rock-salt SrS; vdW-DF2; cell parameter a 6.144 Å; vs experiment: a = 6.023 Å (rock-salt)